Compound; Symmetry; Case; Theory; Mean nearest-neighbour (NN) spacing [angstrom]; Vertical distance between the film's topmost and bottommost nuclei [angstrom]; Minimum atomic pair distance r_min [angstrom]
GdN (gadolinium nitride); No. 225; (0 0 1) facet, film thickness 14.8 Å; GGA-PBEsol; 2.378; 12.20; 2.332